Simulation summary

Formula & System & Theory & Remark & Result \\
\hline
rhenium(0001) on an indium tantalate (010) (wolframite type) substrate & - & r²SCAN+rVV10 & - & interfacial spacing d 1.92 Å \\
2D heterostructure molybdenum diselenide/WSeTe & - & HSE06 with r²SCAN's spin-orbit shift & - & calculated band gap of the bottom layer 1.493 eV; calculated band gap of the top layer 1.795 eV \\
LaRh(010) [Cmcm]/boron nitride (0001) [P63/mmc] interface & - & r²SCAN+rVV10 & this method failed a lab check: work of separation & work of separation 0.40 J/m2 \\
P63mc ZnS(10-10) [4H polytype] on Pmn21 Cu2MgSiS4(010) & - & r²SCAN+rVV10 with HSE06 band edges & - & valence-band offset (film minus the substrate) -0.49 eV; conduction-band offset (film minus the substrate) -0.16 eV \\
gallium nitride covered by a-Sn0.6Hf0.4O1.45N0.36 & - & r²SCAN with hybrid band edges & a learned potential made the glass & VBO (barrier for holes) -0.337 eV \\
SnSe2 on HfSSe & - & HSE06 with r²SCAN's spin-orbit shift & - & calculated band gap of the bottom layer 1.411 eV; calculated band gap of the top layer 1.452 eV \\
Pca21 PtGeSe(010) on Fm-3m SrO(100) & - & r²SCAN+rVV10 with HSE06 band edges & - & valence-band offset (film minus the substrate) 0.01 eV; conduction-band offset (film minus the substrate) -3.87 eV \\
In0.625Ga0.375As0.9375P0.0625/In0.875Al0.125As0.375P0.625 on InP(001) & - & HSE06 + spin-orbit coupling & - & conduction-band offset (second layer minus the first layer) 0.335 eV; valence-band offset (first layer minus the second layer) 0.291 eV; calculated band gap of the first layer 0.595 eV; calculated band gap of the second layer 1.221 eV \\
zinc germanium arsenide (100) [I-42d] on a zinc silicon arsenide (100) [I-42d] substrate, coincidence cell 3 & - & HSE & not checked against measurements & valence-band offset (film minus the substrate) 0.23 eV; conduction-band offset (film minus the substrate) -0.42 eV \\
boron replacing silicon at the interface between TiSi(111) and Si(001) & 1.12×10¹⁴ per cm² & HSE & an idealized interface; the same calculation in r2SCAN failed its lab check & energy on the substitutional site in the interior of Si relative to the main interface site 1.25 eV; dopant energy on the Si lattice site in the third Si atomic layer from the interface, relative to the primary interface site 0.40 eV; energy on the Si site in the first atomic layer of TiSi relative to the main interface site 0.00 eV; dopant energy on the Si sublattice deep inside TiSi, relative to the primary interface site 0.65 eV \\
gallium arsenide covered by a-AlTaO4 & - & r²SCAN with hybrid band edges & a learned potential made the glass; this method failed its lab check & CBO (insulator relative to the semiconductor) 1.61 eV; VBO (barrier for holes) 3.52 eV \\
Cu3Al(001) [Pmmn]/ScPt3(111) [Pm-3m] interface & - & r²SCAN+rVV10 & - & work of separation 3.64 J/m2; d_min (film–substrate) 2.41 Å; work function difference (film minus the substrate) -0.51 eV \\
W_Ti substitutional defect at the interface between TiSi(101) and Si(001) & 1.69×10¹⁴ per cm² & r²SCAN & an idealized interface; this method failed its lab check & Schottky barrier height for electrons, φ_Bn 0.36 eV; p-type SBH 0.42 eV \\
ruthenium(0001) [P63/mmc]/gallium(II) sulfide (0001) [P63/mmc] interface & - & r²SCAN+rVV10 & this method failed a lab check: work of separation & work of separation 1.07 J/m2 \\
Bi2Al4O9(100) [Pbam]/Ca3PN(110) [Pm-3m] interface & - & r²SCAN+rVV10 & - & work of separation 2.11 J/m2; d_min (film–substrate) 2.09 Å; interface dipole 0.33 eV \\
tin replacing silicon at the interface between TiSi(010) and Si(110) & 1.59×10¹⁴ per cm² & r²SCAN & an idealized interface; this method failed its lab check & change in the conduction-band Schottky barrier with dopant segregation (doped − undoped) 0.06 eV \\